Computed values

Sr3Pt2Sb2IF (space group R3m) | r2SCAN+rVV10 | average volume per atom 28.3 Å3/atom
Fe2PN3 (space group Cmc21) | r2SCAN | modulus of rigidity (G) 69 GPa | modulus of elasticity in tension 183 GPa
K3Li2Ag4Sb3S12 (space group I-4) | r2SCAN+rVV10 | density 3.75 g/cc | atomization energy per atom 3.33 eV per atom
HfTaNbC3 (space group Imm2) | PBEsol | magnetization M 0.00 μB/atom
Ta2OsAu (space group P4/nmm), (0 0 1) surface | r2SCAN | surface energy 1.01 J/m^2
SrLaNiSn (space group Pnma), (1 0 1) surface | r2SCAN (remark: on (101), next to La and Sr, at a higher saddle than the lowest, with the bond at 1.18 Å) | ETS(N2 dissociation, r²SCAN) -0.62 eV
RaSnO3 (space group P63/mmc) | HSE06 | theoretical energy band gap 3.23 eV
Zr3Ru2OsB3 (space group Amm2) | r2SCAN | modulus of rigidity (G) 150 GPa | modulus of elasticity in tension 372 GPa